Calculated properties

When CaSe2Zn in P3m1 is calculated with PBEsol, the hole mass (harmonic mean over directions) is 0.638 m_e, the elastic constant C11 is 55.03 GPa, the elastic constant C12 is 32.35 GPa, the elastic constant C13 is 34.71 GPa and the elastic constant C33 is 82.92 GPa. When Ge3Si in P-4m2 is calculated with PBEsol, the energy of formation is 0.01 eV/atom. When Heusler InPd2Y is calculated with PBEsol, the density is 9.234 g/cm³, the mean distance to the nearest neighbour is 2.898 Å, the lattice constant a is 6.692 Å and the mean distance from the Y site to its 8 nearest neighbours is 2.898 Å. When TaNbC2 in P-6m2 is calculated with LDA, the volume is 12.7 Å³/atom. We ran PBEsol on Zn2STe in P3m1 (remark: doubtful: the gap is so narrow that the bands may be inverted) and found that its hole mass (harmonic mean over directions) is 0.212 m_e. We ran PBEsol on CaZnSbF in P4/nmm (remark: doubtful) and found that its Young's modulus (Hill average) is 40.73 GPa, its Poisson's ratio (Hill average) is 0.380, its transverse speed of sound in a polycrystal is 1.671 km/s and its elastic Debye temperature is 209.2 K. When Ag2CuIn in P-6m2 is calculated with PBEsol, the energy of formation is 0.12 eV/atom. We ran PET-OMat-S (machine-learned potential) on halite (sodium chloride) (uniaxial strain ∥ [110]: -0.8%) and found that its energy relative to the unstrained cell is 0.159 meV/atom and its uniaxial stress, positive in tension is -0.281 GPa.